Calculated properties

| formula | system | theory | remark | result |
|---|---|---|---|---|
| Si(111) surface with each topmost Si atom bonded to one H atom | etch step (*Si)3Si• + IF5(g) → (*Si)3SiF + IF4(g) (the dangling bond taking F from IF5), cell area 1.15 nm² | HSE06-D3(BJ)//r2SCAN+rVV10 | its k-points omit Γ, so the gap may be too wide | calculated energy gap E$_{g}$ of the thin slab with its surface states prior to the reaction 1.49 eV; vacuum-aligned HOMO level of the starting slab -5.30 eV; position of the slab's lowest empty level prior to reaction, with the vacuum level set to zero -3.80 eV; calculated electronic band gap of the thin slab in the transition structure, with surface states included 1.10 eV; calculated electronic band gap of the thin slab model at the end of the step, including surface states, with any evolved gas removed 1.84 eV; highest occupied orbital energy ε$_{HOMO}$ of the slab relative to E$_{vac}$ (post-step, any volatile product removed) -5.50 eV |
| (101) surface of α-cristobalite SiO$_{2}$ with 4.9 Q³ silanols per nm² | reaction O-Zr(NEtMe)(OH)2* + H2O → O-Zr(OH)3* + HNEtMe (co-reactant's ligand exchange; following O-H* + Zr(NEtMe)4 → O-Zr(NEtMe)3* + HNEtMe and then O-Zr(NEtMe)3* + H2O → O-Zr(NEtMe)2(OH)* + HNEtMe and then O-Zr(NEtMe)2(OH)* + H2O → O-Zr(NEtMe)(OH)2* + HNEtMe; the grafted Zr is bonded to one O and one OH of the surface), cell area 1.63 nm² | r2SCAN+rVV10 | - | calculated initial band gap E$_{g}$ of the thin slab with its surface states 4.10 eV; calculated thin-slab band gap with surface states for the activated complex 3.87 eV; calculated gap between the highest occupied and lowest unoccupied levels of the reacted thin slab (surface states included, any gaseous product removed) 6.40 eV |